Simulation summary

Formula  Symmetry  Theory  Result
lead caproate  P$\bar{1}$  r²SCAN+rVV10  conduction-band effective mass 3.10 m₀
rhombohedral SnMn2CeO6  R3  r²SCAN+U  volume per atom 12.8 Å³/atom
LaHfPd$_{6}$  P4/mmm  r2SCAN  plasma energy ħω_p 3.66 eV; r.m.s. Fermi speed 6.80 ×10⁵ m/s; ρ·λ 26.8 ×10⁻¹⁶ Ω m²; minimum plasma frequency 3.41 eV; largest principal value of ω$_{p}$ 3.77 eV; best-axis ρλ 24.3 ×10⁻¹⁶ Ω m²
MgZr$_{3}$Mn$_{2}$  P4/mmm  r2SCAN  plasma energy ħω_p 4.15 eV; r.m.s. Fermi speed 4.39 ×10⁵ m/s; ρ·λ 13.1 ×10⁻¹⁶ Ω m²; minimum plasma frequency 3.47 eV; largest principal value of ω$_{p}$ 4.45 eV; best-axis ρλ 11.4 ×10⁻¹⁶ Ω m²